First-principles data

tetragonal TiNb2B2 in #127 by DFT-PBEsol -> density of states within about 0.2 eV of the Fermi energy 0.655 states/eV per atom, VRH shear modulus G 161.1 GPa, Hill-averaged Young's modulus 393.2 GPa, single-crystal elastic constant C11 451.6 GPa, single-crystal elastic constant C12 106.8 GPa, single-crystal elastic constant C13 144.4 GPa
V4Cr5 in I4/mmm, (100) surface, 8.6 Å film by HSEsol -> density of states within about 0.2 eV of the Fermi energy 0.676 states/eV per atom
cubic TaNbVW in #216 by DFT (LDA) -> density of states within about 0.2 eV of the Fermi energy 1.268 states/eV per atom, average vF 5.040 10⁵ m/s
(010)-oriented monoclinic In6Ga2Bi surface in #12, 9.4-Å-thick slab by DFT (LDA) (remark: doubtful) -> density of states within about 0.2 eV of the Fermi energy 0.460 states/eV per atom